Calculated properties

r²SCAN predicts that Sc5FeZn4 [P4/mmm] has a density of states within about 0.2 eV of the Fermi level of 0.678 states/eV per atom, a shear modulus (Hill average) of 51.79 GPa, a Young's modulus (Hill average) of 130.2 GPa, an elastic constant C11 of 141.7 GPa, an elastic constant C12 of 60.23 GPa and an elastic constant C13 of 69.30 GPa.
HSE06 predicts that a Se_S center in Pb2SnSTe2 [P-3m1] (site fraction 1/4) has a calculated widest gap near the Fermi level of 0.629 eV and a calculated gap between filled and empty levels of 0.629 eV.